| compound | space group | functional | B0 [GPa] |
|---|---|---|---|
| Hg5S2Se3 | I-4m2 | Stillinger-Weber (force field) | 58 |
| Sc6Al2BO | Fm-3m | GGA-PBEsol | 98 |
| Hf-Ir compound HfIr2 | Cmmm | MACE-MPA-0 (machine-learned potential) | 231 |
| Al3Ga2PAs4 | Imm2 | GFN1-xTB (tight binding) | 64 |